Computed values

pristine (100) surface of TiN, reaction Mo(CO)6 → Mo(CO)5* + CO* at a full inhibitor layer of iodoethane (bound by EtI → C2H5* + I*; 1.7 per nm²), less one molecule per cell,, simulation cell cross-section 1.78 nm² by r2SCAN+rVV10 (remark: not checked against measurements; from a constrained structure, not a true saddle; its electronic state is in doubt) -> transition-state energy relative to the separated reactants -0.85 eV, surface reaction barrier starting from the adsorbed state 0.62 eV, transition-state destabilization by the inhibitor (positive if raised), inhibited minus uninhibited surface at their respective best sites 0.24 eV
amorphous SiO2 with 4.1 OH per nm², reaction O-H* + Si(NCO)4 → O-Si(NCO)3* + HNCO at a full inhibitor layer of (dimethylamino)trimethylsilane (bound by SiMe3(NMe2) + H* → SiC3H9* + C2H7N; 2.8 per nm²), 1.45 nm² cell by HSE06-D3(BJ)//r2SCAN+rVV10 (remark: not checked against measurements; one patch of a glass that a learned potential made; the slab has a lower form) -> transition-state energy relative to the separated reactants 2.09 eV, surface reaction barrier starting from the adsorbed state 2.86 eV, transition-state destabilization by the inhibitor (positive if raised), inhibited minus uninhibited surface at their respective best sites 1.84 eV, reaction energy before product desorption, relative to the separated reactants 0.08 eV, ΔE_rxn (separated reactants → separated products) 0.40 eV
clean (100) facet of Cu, reaction Hf(NMe2)4 → Hf(NMe2)3* + NMe2* (Hf(NMe2)4 = tetrakis(dimethylamido)hafnium) at a full inhibitor layer of butanethiol (bound by BuSH → C4H9S* + ½ H2; 5.9 per nm²), simulation cell cross-section 1.01 nm² by optB88-vdW//r2SCAN+rVV10 (remark: not checked against measurements; a surface atom is drawn up, over an unknown barrier; from a constrained structure, not a true saddle; its electronic state is in doubt) -> transition-state energy relative to the separated reactants 2.68 eV, surface reaction barrier starting from the adsorbed state 3.61 eV
clean (0001) facet of Ru, reaction [C6H5S]* + Ru(EtCp)2 → EtCp* + [C6H5S]Ru(EtCp)* (Ru(EtCp)2 = bis(ethylcyclopentadienyl)ruthenium) at a full inhibitor layer of benzenethiol (bound by PhSH → C6H5S* + ½ H2; 1.9 per nm²), simulation cell cross-section 1.57 nm² by rev-vdW-DF2//r2SCAN+rVV10 (remark: not checked against measurements; from a constrained structure, not a true saddle) -> transition-state energy relative to the separated reactants 3.14 eV, surface reaction barrier starting from the adsorbed state 3.83 eV
clean (110) facet of W, reaction Si2Cl6 → Si(SiCl3)Cl2* + Cl* at a full inhibitor layer of aniline (bound by aniline → C6H6N* + ½ H2; 2.7 per nm²), less one molecule per cell,, simulation cell cross-section 1.48 nm² by r2SCAN+rVV10 (remark: not checked against measurements; other bonds change too) -> transition-state energy relative to the separated reactants -3.32 eV, transition-state destabilization by the inhibitor (positive if raised), inhibited minus uninhibited surface at their respective best sites -2.58 eV, reaction energy before product desorption, relative to the separated reactants -3.36 eV
a-HfO2 with an OH site density of 6.7 sites/nm², reaction [CH3S]* + HfCl4 → Cl* + [CH3S]HfCl3 at a full inhibitor layer of methanethiol (bound by MeSH + OH* → CH3S* + H2O; 3.3 per nm²), simulation cell cross-section 1.19 nm² by r2SCAN+rVV10 (remark: not checked against measurements; from a constrained structure, not a true saddle; one patch of a glass that a learned potential made; the constraint may raise the top; the products lie above the transition state) -> transition-state energy relative to the separated reactants -0.53 eV
amorphous Al2O3 with 7.2 OH per nm², reaction O-[C3H9Si]* + InCp → O-In* + [C3H9Si]C5H5 (InCp = (cyclopentadienyl)indium) at a full inhibitor layer of (dimethylamino)trimethylsilane (bound by SiMe3(NMe2) + H* → SiC3H9* + C2H7N; 2.7 per nm²), less one molecule per cell,, 1.11 nm² cell by ωB97M-V//r2SCAN+rVV10 (remark: not checked against measurements; one patch of a glass that a learned potential made; the slab has a lower form) -> transition-state energy relative to the separated reactants 1.56 eV, surface reaction barrier starting from the adsorbed state 2.55 eV, reaction energy before product desorption, relative to the separated reactants 1.03 eV, ΔE_rxn (separated reactants → separated products) 1.87 eV
disordered RuO2 layer on Ru(0001), with 3.8 OH per nm² (a model of ruthenium's native oxide), reaction Ru(tmm)(CO)3 → Ru(tmm)(CO)2* + CO (Ru(tmm)(CO)3 = tricarbonyl(trimethylenemethane)ruthenium) at a full inhibitor layer of butylphosphonic acid (bound by BuPO3H2 + OH* → PC4H10O3* + H2O; 3.8 per nm²), less one molecule per cell,, 1.57 nm² cell by optB88-vdW//r2SCAN+rVV10 (remark: not checked against measurements; from a constrained structure, not a true saddle; its electronic state is in doubt; one patch of a glass that a learned potential made; the reference layer relaxed to a lower form) -> transition-state energy relative to the separated reactants 2.89 eV, surface reaction barrier starting from the adsorbed state 3.66 eV, transition-state destabilization by the inhibitor (positive if raised), inhibited minus uninhibited surface at their respective best sites 2.59 eV
amorphous MoO3 surface bearing 4.1 OH groups per square nanometer, a model of the native oxide on Mo metal, reaction Ru(tmm)(CO)3 → Ru(tmm)(CO)2* + CO (Ru(tmm)(CO)3 = tricarbonyl(trimethylenemethane)ruthenium) at a full inhibitor layer of butanethiol (bound by BuSH + OH* → C4H9S* + H2O; 4.1 per nm²), simulation cell cross-section 1.46 nm² by HSE06-D3(BJ)//r2SCAN+rVV10 (remark: not checked against measurements; an unconfirmed saddle; one patch of a glass that a learned potential made) -> transition-state energy relative to the separated reactants 2.24 eV, surface reaction barrier starting from the adsorbed state 2.99 eV, transition-state destabilization by the inhibitor (positive if raised), inhibited minus uninhibited surface at their respective best sites 1.21 eV
clean (111) facet of Pt, reaction [C4H9O3P]H* + MoCl5 → [C4H9O3P]MoCl4* + HCl at a full inhibitor layer of butylphosphonic acid (bound by BuPO3H2 → PC4H10O3* + ½ H2; 4.8 per nm²), simulation cell cross-section 1.67 nm² by rev-vdW-DF2//r2SCAN+rVV10 (remark: not checked against measurements; from a constrained structure, not a true saddle; the products lie above the transition state) -> transition-state energy relative to the separated reactants -0.11 eV
bare Co(0001), reaction Ru(PhEt)(Et-chd) → Ru(Et-chd)* + PhEt* (Ru(PhEt)(Et-chd) = (1-ethyl-1,4-cyclohexadiene)(ethylbenzene)ruthenium), 1.47 nm² cell by rev-vdW-DF2//r2SCAN+rVV10 (remark: r2SCAN+rVV10 missed its lab check on barriers; from a constrained structure, not a true saddle) -> transition-state energy relative to the separated reactants -1.60 eV
hydroxylated monoclinic ZrO2(-111), with 4.5 bridging OH per nm², carrying the product of Mo(PhEt)2 → Mo(PhEt)* + PhEt, reaction Mo(PhEt)* + H2 → Mo(H2)* + PhEt (with the co-reactant's H-H bond parted), simulation cell cross-section 1.33 nm² by r2SCAN+rVV10 (remark: not checked against measurements; a lower path may exist; a spin crossing wasn't calculated; the precursor's own reaction is doubtful; the products lie above the transition state; the saddle covers only an earlier part of the step) -> transition-state energy relative to the separated reactants 0.02 eV
amorphous Si3N4 with surface densities of 4.3 NH2 and 4.3 NH per nm², reaction [C2H3O2]* + MoCp2H2 → H* + [C2H3O2]MoH(C5H5)2 (MoCp2H2 = bis(cyclopentadienyl)dihydridomolybdenum) at a full inhibitor layer of acetic acid (bound by AcOH + NH2* → C2H3O2* + NH3; 4.3 per nm²), simulation cell cross-section 1.16 nm² by HSE06-D3(BJ)//r2SCAN+rVV10 (remark: not checked against measurements; its edge-sharing tetrahedra may be unusually reactive; one patch of a glass that a learned potential made; the slab has a lower form) -> transition-state energy relative to the separated reactants 2.37 eV, surface reaction barrier starting from the adsorbed state 3.28 eV, reaction energy before product desorption, relative to the separated reactants 0.79 eV, ΔE_rxn (separated reactants → separated products) 1.45 eV
wurtzite CoO(0001) with 5.7 bridging OH per nm² (a model of native cobalt oxide), reaction MoO2Cl2 → MoO2Cl* + Cl* at a full inhibitor layer of 3-hexyne (bound by hexyne + H* → C6H11*; 2.8 per nm²), less one molecule per cell,, simulation cell cross-section 1.40 nm² by r2SCAN+rVV10 (remark: not checked against measurements; a lower path may exist; a surface atom is drawn up, over an unknown barrier; the reference layer relaxed to a lower form; the top may be a constrained point on the way into the layer) -> transition-state energy relative to the separated reactants -0.12 eV, transition-state destabilization by the inhibitor (positive if raised), inhibited minus uninhibited surface at their respective best sites 2.35 eV
AlN(0001) with every outermost Al atom capped by NH2 or NH3 in a 3:1 ratio, after MoOF4 reacts at N-H* to give N-MoOF3* and HF, reaction MoOF3* + H2 → MoHF3(OH)*, simulation cell cross-section 1.00 nm² by HSE06-D3(BJ)//r2SCAN+rVV10 (remark: not checked against measurements; the polar slab has an unscreened field; the precursor's own reaction is doubtful; the reference surface relaxed to a lower form) -> transition-state energy relative to the separated reactants 1.84 eV, reaction energy before product desorption, relative to the separated reactants 0.66 eV
amorphous Si2N2O (1.7 NH2/nm², 3.4 OH/nm², 3.4 NH/nm²), reaction O-[C3H9Si]* + Hf(NMe2)4 → O-Hf(NMe2)3* + [C3H9Si]NMe2 (Hf(NMe2)4 = tetrakis(dimethylamido)hafnium) at a full inhibitor layer of (dimethylamino)trimethylsilane (bound by SiMe3(NMe2) + H* → SiC3H9* + C2H7N; 2.5 per nm²), simulation cell cross-section 1.18 nm² by HSE06-D3(BJ)//r2SCAN+rVV10 (remark: not checked against measurements; an unconfirmed saddle; its edge-sharing tetrahedra may be unusually reactive; one patch of a glass that a learned potential made; the slab has a lower form) -> transition-state energy relative to the separated reactants 1.98 eV, surface reaction barrier starting from the adsorbed state 2.69 eV